- amorphous WO3, reaction W-O + HCl → W-Cl + H-O of one molecule with one W-O bond, at one 1.7 Å bond picked for a low transition state, with the attacked W bonded to 4 O, and the leaving O to 1 W, before the molecule comes: r²SCAN+rVV10 (remark: a learned potential made the glass; its cells are open ones, with large voids) Bader charge of the attacked W 2.91 e, Bader charge of the leaving O -0.82 e